{"compound": "NbWSe2Te2", "space_group": "P3m1", "method": "rVV10", "heat of formation [eV atom⁻¹]": -0.37}
{"compound": "RhIr2Ru3Mo2", "space_group": "Amm2", "method": "r²SCAN+SOC", "average DOS within approximately ±0.2 eV of the Fermi level [states/eV per atom]": 0.499}
{"compound": "HfLu2O5", "space_group": "Cmcm", "method": "PBEsol", "heat of formation [eV atom⁻¹]": -3.58}
{"compound": "Sn6NiCoRe4", "space_group": "Immm", "method": "LDA", "remark": "doubtful: it includes the strain energy of another functional's geometry", "excess enthalpy over a mechanical mixture of Cmmm Re2CoSn3 and Cmmm Re2NiSn3 [meV atom⁻¹]": -5.886}
{"compound": "SrCa3Li2", "space_group": "P4mm", "method": "PET-MAD-S 1.6 (machine-learned potential)", "bulk modulus K [GPa]": 15}
{"compound": "ZrHf2CN2", "space_group": "P3m1", "method": "HSE06", "average DOS within approximately ±0.2 eV of the Fermi level [states/eV per atom]": 0.223, "modulus of rigidity (Hill average) [GPa]": 185.5, "VRH-averaged elastic modulus E [GPa]": 450.6, "C11 [GPa]": 505.3, "C12 [GPa]": 137.8, "C13 [GPa]": 151.8}
{"compound": "Zn2HgCd3Te6", "space_group": "Cm", "system": "+3% (100) biaxial strain", "method": "HSE06", "calculated energy band gap [eV]": 1.13}
{"compound": "RuMoTi2", "space_group": "Fm-3m", "method": "HSE06", "calculated energy band gap [eV]": 0.00}
{"compound": "Na7TaO6", "space_group": "R3", "method": "PBEsol", "remark": "without LO-TO splitting", "highest phonon wavenumber at q = 0 (without LO–TO splitting) [cm^-1]": 663}
{"compound": "ZnCdGeO4", "space_group": "Pmc21", "method": "PBEsol", "remark": "without LO-TO splitting", "highest phonon wavenumber at q = 0 (without LO–TO splitting) [cm^-1]": 701}
{"compound": "CaSr2Sb2", "space_group": "P-3m1", "method": "LDA", "min. optical phonon freq. at Γ (imag. as negative) [cm^-1]": 70.56}
{"compound": "MoP", "space_group": "P-6m2", "system": "+1.5% shear strain between [0001] and [11-20]", "method": "r2SCAN", "min. optical phonon freq. at Γ (imag. as negative) [cm^-1]": 389.6, "electron-phonon coupling strength λ": 0.281, "electron mean free path at 300 K [nm]": 10.58}